Within HSE06 ΔSCF on r2SCAN+rVV10 geometries, a surface Si atom (bonded to Cl and 2 Si, and to C of the adsorbate; 2.0 Å below the adsorbate-free surface's top heavy atom) beside reacted C2H4 (inserted into a surface Ge-Si bond) on Cl/Si₀.₅Ge₀.₅(100)-(2×1) with two Cl per dimer, one on each atom (at a coverage of 0.82/nm²) (remark: one random arrangement of the alloy; other products may be lower) is found to have a Si 2p3/2 BE (vs. E_vac of the adsorbate-free surface, one-point calibration to experiment) of 106.19 eV and a Si 2p3/2 binding energy shift relative to the substrate peak of 0.75 eV.